Calculated properties

Task: estimate the HSE06 ΔSCF on r2SCAN+rVV10 geometries result for a Cl atom (in ClH2Si; bonded to Si) of the adsorbed product of the step O-H* + SiH2Cl2 → O-SiH2Cl* + HCl on hydroxylated wurtzite ZnO(0001), with 5.6 bridging OH per nm² (coverage 0.92 per nm²) (remark: not checked against measurements; the slab has an unscreened polarization field; the product may have lower forms).
Answer: chemical shift ΔE_b of the chlorine 2p3/2 binding energy relative to chlorine bonded to silicon in SiH₂Cl₂ vapour -2.85 eV

Q: What does PBEsol ΔSCF on r2SCAN+rVV10 geometries give for a Cl atom (bonded to 3 Ru of the surface; one of 2 alike) of reacted Cl2 (split into 2 × Cl (on Ru)) on Ru(0001), with a quarter layer of O in hcp hollows (2×2) (coverage 0.99 per nm²) (remark: not checked against measurements; other products may be lower)?
A: The Cl 2p3/2 BE shift vs. Cl bound to Cl in Cl₂(g), with the adsorbate-free surface's work function added is -3.95 eV.